First-principles data

With r2SCAN+U+rVV10, we obtain for MnCu₂Rb₃Br₈ (P3̄m1, no. 164) a site-projected magnetic moment of Cu of -0.26 μ_B and a site-projected magnetic moment of Mn of 4.45 μ_B.